Simulation summary

Compound, Case, Functional, Remark, Result
"F/NH-terminated β-Si3N4(0001) (6.0 F/nm², 6.0 NH/nm²)", "etch step (*N)2(*NH)SiF + HF(g) → (*N)2SiF2···*NH2 (HF adding across the Si-N back bond (to *NH)), periodic slab with a lateral area of 1.50 nm²", r2SCAN+rVV10, one edge is a state of the slab's back, "energy of the highest occupied state of the initial slab, referenced to vacuum -6.26 eV; vacuum-referenced lowest unoccupied eigenvalue of the slab prior to the step -1.67 eV"
"(101) surface of α-cristobalite SiO2 with 4.9 single silanols per nm², after replacing 4.9 OH per nm² with Cl", lateral cell area of 1.63 nm², r2SCAN+rVV10, -, Ev of the slab relative to E_vac -8.56 eV; absolute conduction band edge energy of the slab (vacuum scale) -1.79 eV